Simulation summary

We ran PET-OMat-S (machine-learned potential) on AlCu4Sc5 (P4/mmm) and found that its lowest optical phonon at the zone centre (negative if imaginary) is 65.19 cm⁻¹.
We ran PBEsol+DMFT on CoGd6Te2 (P-62m) (uniaxially strained by -2% along [0001]) and found that its largest lasting moment of a d shell in the paramagnet is 0.150 μB, its largest instantaneous moment of a d shell is 1.456 μB and its mass enhancement of the quasiparticles is 1.052.